Computed values

HSEsol gives aragonite CaCO3 (Pnma) a theoretical E$_g$^dir of 6.18 eV.
PBE0 gives Pb7Bi4Se13 (C2/m) (on the r2SCAN+rVV10 structure) a theoretical E$_g$^dir of 1.52 eV. In the lab, it shows a band gap of 0.29 eV (monoclinic).
rev-vdW-DF2 gives orthorhombic As$_2$O$_5$ a theoretical E$_g$^dir of 1.76 eV.
B3LYP predicts that rock salt AgCl (Fm-3m) (using the r²SCAN-relaxed structure) has a theoretical E$_g$^dir of 4.82 eV. Experimentally, it has a smallest direct gap of 5.15 eV.
PBE0 predicts that orthorhombic ZnSiN$_2$ (using the r²SCAN-relaxed structure) has a theoretical E$_g$^dir of 5.90 eV.
r²SCAN0 predicts that tetragonal YLiF$_4$ (I4$_1$/a) has a theoretical E$_g$^dir of 11.67 eV. In the lab, it shows a band gap of 10.3 eV (scheelite, single crystal).
DFT-HSE06 gives KDP-type NH$_6$AsO$_4$ a theoretical E$_g$^dir of 6.43 eV.
PBE0 predicts that monoclinic CuCaP$_2$O$_7$ (P2$_1$/c) has a theoretical E$_g$^dir of 5.06 eV.